Computed values

formula & system & functional & remark & quadrupole coupling C_Q of ⁷¹Ga [MHz] \\
\hline
amorphous GaZnO_x (Ga/Zn = 2/1) & Ga atom (bonded to 4 O; 3.14 Å from the defect) at interstitial H (charge +1; as a hydroxyl; nearest metals Ga at 2.4 Å, Zn at 2.4 Å, Ga at 2.6 Å, Ga at 3.1 Å and Ga at 3.3 Å) & LAK on r²SCAN geometries & such values missed their lab check; a learned potential made the glass; the sign means little, as η is near 1 & -13.5 \\
amorphous InGaO_x (In/Ga = 1/2) & Ga atom (bonded to 4 O at 1.83 to 1.90 Å), pristine, quenched model 5 & r²SCAN with semicore states & such values missed their lab check; a learned potential made the glass & 10.8 \\